| crystal | case | theory | remark | enthalpy minus the summed enthalpies of the isolated reactants, all at 298 K [kJ mol⁻¹] |
|---|---|---|---|---|
| the product complex of the gas-phase ligand exchange SiH2I2 + Al(C2H5)3 → SiH2ICH2CH3 + Al(C2H5)2I | singlet | PBE0-D3(BJ)//ωB97X-D3(BJ) | not checked against measurements | -153.2 |